Simulation summary

Crystal; Symmetry; Case; Method; Remark; Result
cesium beryllium phosphide (CsBe₄P₃); P4/mmm; -; PBEsol; -; theoretical lowest direct bandgap 0.751 eV
indium selenide (In₃Se); R3̄m; -; OFR2; doubtful: it includes the strain energy of another functional's geometry; formation energy from the elements -0.25 eV/atom
CuPt-ordered AlInP₂; -; -2% isotropic strain within the (0001) plane; SCAN+rVV10; -; V/N 22.0 Å³/atom
LaLu₂Zn intermetallic; P4mm; -; HSE03+SOC; -; theoretical band gap Eg 0.00 eV
hR24-B₃W; R3̄m; -; optB88-vdW; -; V/N 9.3 Å³/atom
BF₂; P2₁/c; -; rVV10; -; min. optical phonon freq. at Γ (imag. as negative) 42.73 1/cm
V₂Au intermetallic; C2/m; -2.4% [001] uniaxial strain; r²SCAN; -; "density of states N(E) averaged over approximately EF ± 0.2 eV 0.960 states/eV per atom; strain energy per atom 2.843 meV atom⁻¹; uniaxial stress σ (positive in tension) -2.505 GPa"
AgGa3As2Se2; P-4m2; -1.2% biaxial strain in the (110) plane; r²SCAN; -; min. optical phonon freq. at Γ (imag. as negative) 29.22 1/cm
Al₄BaGeSi₂; P4/mmm; -; HSE06; -; V/N 21.6 Å³/atom
copper silver aluminum oxide (CuAgAl₂O₄); I4̄; -; r2SCAN+D3(BJ)-ATM; -; V/N 11.7 Å³/atom
Pd₂CuAl intermetallic; I4/mmm; -; LDA; -; "density of states N(E) averaged over approximately EF ± 0.2 eV 0.228 states/eV per atom; average vF 10.21 10⁵ m/s"
Ti₂Ni₃Al intermetallic; P4/mmm; in the Ti₂Ru₃Al lattice; PET-OMat-S (machine-learned potential); -; min. optical phonon freq. at Γ (imag. as negative) 41.70 1/cm
Sc₄Zr₃TiIn₄ intermetallic; C2/m; -; PET-OMat-S (machine-learned potential); -; "GH 39.53 GPa; VRH-averaged elastic modulus E 101.6 GPa; highest Γ-point phonon frequency of the simulation cell 227.7 1/cm; mixing energy relative to ScZrIn and ScTiIn in the P63/mmc structure -1.530 meV atom⁻¹; isotropic Poisson ratio (VRH) 0.285; polycrystalline longitudinal elastic wave velocity vl 4.695 km s⁻¹"
Pt₂AuMg₃ intermetallic; P4/mmm; external pressure of 3 GPa; r2SCAN+SOC; -; density of states N(E) averaged over approximately EF ± 0.2 eV 0.229 states/eV per atom
zirconium arsenide (Zr₂As); P4/nmm; -; mBEEF; -; density of states N(E) averaged over approximately EF ± 0.2 eV 0.560 states/eV per atom
lithium uranium oxide (Li₃UO₄); I4/mmm; +3% [100] uniaxial strain, lateral dimensions fixed; r²SCAN; doubtful; min. optical phonon freq. at Γ (imag. as negative) 113.6 1/cm